Calculated properties

HSE06+D3 run on MgC2Se2O6F6 in R-3 finished: calculated least direct gap = 6.39 eV, calculated band gap with spin-orbit coupling = 6.39 eV, density = 2.81 g/cm³, energy above competing phases = 436 meV/atom